First-principles data

AsCaIZn (R-3m)
functional: r²SCAN+rVV10
exfoliation energy: 13.1 meV/Å²
exfoliation energy: 25 meV/atom
exfoliation energy from a better stacking: 13.4 meV/Å²
layer ionisation energy: 5.57 eV